| Formula | Space group | System | Method | Remark | Result |
|---|---|---|---|---|---|
| Ga4NP2As | P3m1 | - | HLE17 | - | density of states within about 0.2 eV of the Fermi energy 0.052 states/eV per atom |
| Au3InBi2 | C2/m | Mg substituting for In, 1 in 6 | DFT (r2SCAN) | doubtful: it includes the strain energy of another functional's geometry | substitution energy -0.3 eV |
| AgPd4Ca5 | P4/mmm | - | optB88-vdW | doubtful: it includes the strain energy of another functional's geometry | formation energy from the elements -0.7 eV/atom |
| Rh2In2Sn | P4/mbm | Ge substituting for Sn, 1 in 6 | r2SCAN+D3(BJ)-ATM | - | density of states within about 0.4 eV of the Fermi energy 0.421 states/eV per atom |